Calculated properties

compound; system; functional; result
second transition state in the aqueous oxidation of the Ge-Si bond of GeH2(SiH3)-SiH3 (a cluster model of SiGe) by H2O2; "3 further explicit waters, etchant at 1 mol/L, multistep oxidation; at this point: Ge-O forms, Ge-Si breaks, O-O breaks and 2 H transfers"; B3LYP-D4/C-PCM; "length of the Ge–Si bond to the leaving group 2.578 Å; imaginary frequency magnitude 318 cm^-1; r(Ge–O, forming) 2.695 Å; angle θ between the incipient bond and the bond to the leaving group (LG) 39 °"
third transition state in the aqueous oxidation of the Ge-Si bond of Ge(OH)2F-SiH3 (a cluster model of SiGe) by HO2⁻; "3 further explicit waters, etchant at 1 mol/L, multistep oxidation; at this point: Ge-Si breaks"; B3LYP-D4/C-PCM; "length of the Ge–Si bond to the leaving group 2.587 Å; imaginary frequency magnitude 112 cm^-1"
second intermediate in the cleavage of the Ge–Si bond of the SiGe cluster model GeH2(OH)-SiH3 by OH⁻ in aqueous solution; "3 further explicit waters, etchant at 1 mol/L, associative path; at this point: with the bond broken and a new group on the center"; B3LYP-D4/C-PCM; length of the Ge–Si bond to the leaving group 4.440 Å
the first transition state in the aqueous oxidation of the Ge-Si bond of Ge(SiH3)(OH)2-SiH3 (a cluster model of SiGe) by peracetic acid with HF; "3 further explicit waters, etchant at 1 mol/L, its parts already together, multistep oxidation; at this point: Si-O forms"; B3LYP-D4/C-PCM; "length of the Ge–Si bond to the leaving group 2.395 Å; imaginary frequency magnitude 41 cm^-1"
the second transition state in the aqueous cleavage of the Ge-Si bond of Ge(SiH3)(OH)2-SiH3 (a cluster model of SiGe) by HF; "3 further explicit waters, etchant at 1 mol/L, associative path; at this point: Ge-Si breaks"; B3LYP-D4/C-PCM; "length of the Ge–Si bond to the leaving group 3.640 Å; imaginary frequency magnitude 52 cm^-1"
the third transition state in the aqueous oxidation of the Ge-Si bond of Ge(SiH3)(OH)2-SiH3 (a cluster model of SiGe) by HO2⁻; "1 further explicit water, etchant at 1 mol/L, multistep oxidation; at this point: Ge-O forms and O-O breaks"; B3LYP-D4/C-PCM; "length of the Ge–Si bond to the leaving group 4.781 Å; imaginary frequency magnitude 289 cm^-1; r(Ge–O, forming) 2.745 Å; angle θ between the incipient bond and the bond to the leaving group (LG) 24 °"
the first transition state in the aqueous cleavage of the Ge-Si bond of GeH(SiH3)F-SiH3 (a cluster model of SiGe) by F⁻; "3 further explicit waters, etchant at 1 mol/L, associative path; at this point: Ge-F forms"; B3LYP-D4/C-PCM; "length of the Ge–Si bond to the leaving group 2.394 Å; imaginary frequency magnitude 52 cm^-1; r(Ge–F, forming) 3.215 Å; angle θ between the incipient bond and the bond to the leaving group (LG) 64 °"
first intermediate in the aqueous oxidation of the Ge-Si bond of Ge(GeH3)(SiH3)(OH)-SiH3 (a cluster model of SiGe) by HO2⁻; "3 further explicit waters, etchant at 1 mol/L, multistep oxidation; at this point: with the bond whole"; B3LYP-D4/C-PCM; length of the Ge–Si bond to the leaving group 2.412 Å
fourth transition state in the aqueous oxidation of the Ge-Si bond of Ge(SiH3)(OH)2-SiH3 (a cluster model of SiGe) by HO2⁻; "3 further explicit waters, etchant at 1 mol/L, multistep oxidation; at this point: Ge-O forms and O-O breaks"; B3LYP-D4/C-PCM; "length of the Ge–Si bond to the leaving group 3.015 Å; imaginary frequency magnitude 221 cm^-1; r(Ge–O, forming) 2.574 Å; angle θ between the incipient bond and the bond to the leaving group (LG) 34 °"
second intermediate in the cleavage of the Ge–Si bond of the SiGe cluster model GeH(SiH3)(OH)-SiH3 by OH⁻ in aqueous solution; "3 further explicit waters, etchant at 1 mol/L, associative path; at this point: with the bond broken and a new group on the center"; B3LYP-D4/C-PCM; length of the Ge–Si bond to the leaving group 4.107 Å
first intermediate for Ge-Si bond breaking with aqueous HF2⁻ as the etching species (SiGe represented by the Ge(SiH3)(OH)2-SiH3 cluster); "3 further explicit waters, etchant at 1 mol/L, associative path; at this point: adduct"; B3LYP-D4/C-PCM; "length of the Ge–Si bond to the leaving group 2.391 Å; Ge–F distance to the incoming group 2.205 Å; angle between the newly bound group and the leaving group at the reaction center 81 °"
intermediate in the aqueous cleavage of the Ge-Si bond of Ge(SiH3)F2-SiH3 (a cluster model of SiGe) by water; "3 further explicit waters, in pure water, direct path with no adduct; at this point: with the bond broken and a new group on the center"; B3LYP-D4/C-PCM; "length of the Ge–Si bond to the leaving group 4.094 Å; Ge–O distance to the incoming group 1.772 Å; angle between the newly bound group and the leaving group at the reaction center 47 °"
intermediate in the aqueous oxidation of the Ge-Si bond of GeH2(OH)-SiH3 (a cluster model of SiGe) by HO2⁻; "3 further explicit waters, etchant at 1 mol/L, multistep oxidation; at this point: with the bond whole"; B3LYP-D4/C-PCM; length of the Ge–Si bond to the leaving group 2.401 Å
first intermediate in the aqueous cleavage of the Ge-Si bond of Ge(SiH3)F2-SiH3 (a cluster model of SiGe) by F⁻; "3 further explicit waters, etchant at 1 mol/L, associative path; at this point: adduct"; B3LYP-D4/C-PCM; length of the Ge–Si bond to the leaving group 2.398 Å
the intermediate in the aqueous cleavage of the Ge-Si bond of Ge(SiH3)2(OH)-SiH3 (a cluster model of SiGe) by OH⁻; "3 further explicit waters, etchant at 1 mol/L, direct path with no adduct; at this point: with the bond broken and a new group on the center"; B3LYP-D4/C-PCM; length of the Ge–Si bond to the leaving group 4.149 Å
second transition state in the aqueous oxidation of the Ge-Si bond of GeH3-SiH3 (a cluster model of SiGe) by H2O2; "3 further explicit waters, etchant at 1 mol/L, multistep oxidation; at this point: Ge-O forms, Ge-Si breaks, O-O breaks and H transfer"; B3LYP-D4/C-PCM; "length of the Ge–Si bond to the leaving group 2.505 Å; imaginary frequency magnitude 534 cm^-1; r(Ge–O, forming) 2.630 Å; angle θ between the incipient bond and the bond to the leaving group (LG) 41 °"
TS3 structure on the aqueous-phase pathway for Ge–Si scission of GeH(OH)2-SiH3 (a molecular model of SiGe) by the OH⁻ anion; "3 further explicit waters, etchant at 1 mol/L, associative path; at this point: H transfer"; B3LYP-D4/C-PCM; "length of the Ge–Si bond to the leaving group 4.242 Å; imaginary frequency magnitude 1086 cm^-1"
first transition state in the aqueous oxidation of the Ge-Si bond of Ge(SiH3)(OH)2-SiH3 (a cluster model of SiGe) by HO2⁻; "6 further explicit waters, etchant at 1 mol/L, multistep oxidation; at this point: Si-O forms"; B3LYP-D4/C-PCM; "length of the Ge–Si bond to the leaving group 2.404 Å; imaginary frequency magnitude 34 cm^-1"
first activated complex formed when an aqueous HF2⁻ ion breaks the germanium–silicon bond of the SiGe model compound Ge(SiH3)(OH)2-SiH3; "4 further explicit waters, etchant at 1 mol/L, direct path with no adduct; at this point: Ge-F forms and Ge-Si breaks"; B3LYP-D4/C-PCM; "length of the Ge–Si bond to the leaving group 3.673 Å; imaginary frequency magnitude 32 cm^-1; r(Ge–F, forming) 1.818 Å; angle θ between the incipient bond and the bond to the leaving group (LG) 158 °"
first intermediate in the aqueous cleavage of the Ge-Si bond of Ge(SiH3)(OH)2-SiH3 (a cluster model of SiGe) by F⁻; "2 further explicit waters, etchant at 1 mol/L, associative path; at this point: adduct"; B3LYP-D4/C-PCM; "length of the Ge–Si bond to the leaving group 2.390 Å; Ge–F distance to the incoming group 2.277 Å; angle between the newly bound group and the leaving group at the reaction center 80 °"
the intermediate in the aqueous oxidation of the Ge-Si bond of GeF3-SiH3 (a cluster model of SiGe) by HO2⁻; "3 further explicit waters, etchant at 1 mol/L, multistep oxidation; at this point: with the bond broken and nothing in its place"; B3LYP-D4/C-PCM; length of the Ge–Si bond to the leaving group 5.286 Å
the second transition state in the aqueous cleavage of the Ge-Si bond of Ge(SiH3)(OH)2-SiH3 (a cluster model of SiGe) by F⁻ with NH4⁺; "3 further explicit waters, etchant at 1 mol/L, its parts already together, associative path; at this point: Ge-Si breaks"; B3LYP-D4/C-PCM; "length of the Ge–Si bond to the leaving group 3.568 Å; imaginary frequency magnitude 60 cm^-1"
third intermediate in the aqueous oxidation of the Ge-Si bond of Ge(OSiH3)3-SiH3 (a cluster model of SiGe under its native oxide) by HO2⁻; "3 further explicit waters, etchant at 1 mol/L, multistep oxidation; at this point: with the bond broken and nothing in its place"; B3LYP-D4/C-PCM; length of the Ge–Si bond to the leaving group 3.926 Å
the intermediate in the aqueous cleavage of the Ge-Si bond of GeH2(OH)-SiH3 (a cluster model of SiGe) by water; "3 further explicit waters, in pure water, direct path with no adduct; at this point: with the bond broken and a new group on the center"; B3LYP-D4/C-PCM; length of the Ge–Si bond to the leaving group 4.320 Å